Computed values

Compound  Symmetry  Case  Theory  Remark  Result
monoclinic hafnia  -  complex of Sn replacing Hf and a missing O atom (Sn_Hf–V_O), energetically preferred configuration in each charge state  hybrid DFT (HSE06)  the supercell may bias an open shell's anisotropy; not checked against measurements  algebraically smallest eigenvalue of Pij, the elastic dipole tensor, in the -1 charge state with EF at the valence-band edge (positive if the crystal expands) 4.5 eV; intermediate principal value of the force dipole tensor (elastic dipole, positive for dilation of the crystal) in the -1 charge state, EF at the valence band top 5.9 eV; elastic dipole tensor, max. principal value (q = -1, EF at VBM, > 0 for expansion) 10.8 eV
4H-silicon carbide  P63mc  complex of P replacing Si and an interstitial F atom (P_Si–F_i), energetically preferred configuration in each charge state  DFT (r2SCAN)  the pair may not be bound; not checked against measurements  algebraically smallest eigenvalue of Pij, the elastic dipole tensor, in the +2 charge state with EF at the valence-band edge (positive if the crystal expands) 5.5 eV; intermediate principal value of the force dipole tensor (elastic dipole, positive for dilation of the crystal) in the +2 charge state, EF at the valence band top 5.7 eV; elastic dipole tensor, max. principal value (q = +2, EF at VBM, > 0 for expansion) 22.4 eV